[hybrid DFT (HSE06)] CrMgO₄ (space group C2/m): calculated band gap = 3.78 eV
[hybrid DFT (HSE06)] NbO₅U (space group P222₁): calculated band gap = 3.11 eV
[hybrid DFT (HSE06)] NiPtTe₂ (space group P3m1): calculated band gap = 0.00 eV
[r2SCAN+U+rVV10] Cl₄I₂Tl₂W (space group C2/m): calculated band gap = 1.19 eV
[hybrid DFT (HSE06)] LiMgHgBi (space group F-43m): calculated band gap = 0.14 eV
[hybrid DFT (HSE06)] CaP₃ (space group C2/m): calculated band gap = 0.95 eV
[hybrid DFT (HSE06)] GeMgSr (space group P4/nmm): calculated band gap = 0.05 eV
[DFT (r2SCAN)] N₄RbReTh (space group P2₁/m): calculated band gap = 2.72 eV
[DFT (r2SCAN)] AcO₄ScSr (space group I4mm): calculated band gap = 3.93 eV
[hybrid DFT (HSE06)] F₂O₂U (space group R-3m): calculated band gap = 5.00 eV
[DFT (r2SCAN)] AcAsO (space group Cmcm): calculated band gap = 0.00 eV
[hybrid DFT (HSE06)] AsBPbS₄ (space group P2₁): calculated band gap = 2.68 eV
[r2SCAN+rVV10] CuC12N4H8Br2 (space group P-1): calculated band gap = 1.31 eV
[hybrid DFT (HSE06)] B₂EuH₆ (space group C2/m): calculated band gap = 2.79 eV
[hybrid DFT (HSE06)] C₁₄H₁₂AgN₃O₅ (space group P-1): calculated band gap = 3.35 eV
[hybrid DFT (HSE06)] NiO₆TiY₂ (space group P2₁/c): calculated band gap = 4.43 eV